First-principles data

gamma-Nb₄N₃ (under biaxial strain of -2.4% in the (001) plane) was studied in PBEsol, where its out-of-plane strain normal to (001) equals 1.065 %. Within PBEsol, NiCoB₂ in Amm2, no. 38 (under biaxial strain of +3% in the (001) plane) (remark: doubtful) is found to have an out-of-plane strain normal to (001) of -2.111 %. FePtNi6 in P4/mmm (+1.5% biaxial strain in the (001) plane) was studied in PBEsol, where its out-of-plane strain normal to (001) equals -1.811 %. Within PBE, ordered SnS₀.₂Te₀.₈ in I4/mmm, no. 139 (under biaxial strain of +0.5% in the (001) plane) is found to have an out-of-plane strain normal to (001) of -0.042 %. Within r2SCAN, OsCrO₆ in P4/mbm, no. 127 (under biaxial strain of +0.5% in the (001) plane) is found to have an out-of-plane strain normal to (001) of -0.045 %. Within PBE+D3(BJ), LuOI in P4/nmm, no. 129 (under biaxial strain of +2% in the (001) plane) is found to have an out-of-plane strain normal to (001) of -1.501 %. Within PBEsol, Zr2Ti3N5 in I4/mmm (-1.5% biaxial strain in the (001) plane) is found to have an out-of-plane strain normal to (001) of 0.650 %. Hf₂PbBaO₆ in P4/mmm, no. 123 (under biaxial strain of -4.5% in the (001) plane) was studied in PBEsol, where its out-of-plane strain normal to (001) equals 2.644 %. Within PBEsol, Cd3SeTe2 in I-4m2 (+0.8% biaxial strain in the (001) plane) is found to have an out-of-plane strain normal to (001) of -1.143 %. Re₂GaCsO₆ in P4/mmm, no. 123 (under biaxial strain of -2% in the (001) plane) was studied in PBEsol, where its out-of-plane strain normal to (001) equals 0.771 %. Within LDA, CaHfNi2C2 in P-4m2 (-3% biaxial strain in the (001) plane) is found to have an out-of-plane strain normal to (001) of 1.882 %. Ni₃Co₃Fe₂ in P4mm, no. 99 (under biaxial strain of +1.5% in the (001) plane) was studied in PBEsol, where its out-of-plane strain normal to (001) equals -1.815 %.